Cl at the Σ13 (320)[001] symmetric tilt grain boundary in fcc Cu, substituting for Cu 1.0 Å from the boundary plane, one solute atom per 0.69 nm² / r2SCAN (remark: this method missed its lab check) / energy change on moving the solute from a substitutional site in bulk Cu to the segregation site -1.00 eV